We ran DD-r2SCAN on an aluminum–aluminum defect pair (Al_Hf–Al_Hf) in baddeleyite-type HfO₂ (spin-polarized, total moment 1 μB at charge state -1 and 0 μB at charge state -2, not the lowest-energy structure but a metastable one at charge state -1) (remark: one charge is never the lowest (negative U)) and found that its transition level ε(-/2-) measured from the VBM is 1.57 eV and its transition level ε(-/2-) measured down from the CBM is 5.01 eV.